Calculated properties

A-La2O3, Sr incorporated on the La sublattice neighboring Hf incorporated on the La sublattice, charge 0, on the O site with 4 La at 2.37 to 2.45 Å, atom: Hf with 6 O at 2.08 to 2.20 Å, part of the defect; PBEsol ΔSCF on r²SCAN geometries (remark: such values missed their lab check, which had only other elements; the frozen core may make Hf's shifts 10 to 20% too large); Hf 4f core-level binding energy shift relative to substitutional Hf on the La site in charge state +1 -0.13 eV
hafnon (HfSiO4), H at an interstitial site neighboring a vacancy on the O sublattice, charge -1, atom: Hf with 1 H at 1.92 Å and 7 O at 2.15 to 2.53 Å, 1.8 Å from the defect; PBEsol ΔSCF on r²SCAN geometries (remark: such values missed their lab check, which had only other elements; the frozen core may make Hf's shifts 10 to 20% too large); ΔBE(Hf 4f) vs. defect-free bulk -1.04 eV
alpha-Al2O3 (R-3c), Hf on Al's site next to Y on Al's site, charge -1, atom: Hf with 6 O at 1.96 to 2.29 Å, part of the defect; PBEsol ΔSCF on r²SCAN geometries (remark: such values missed their lab check, which had only other elements; the frozen core may make Hf's shifts 10 to 20% too large); Hf 4f core-level binding energy shift relative to substitutional Hf on the Al site in charge state +1 -2.97 eV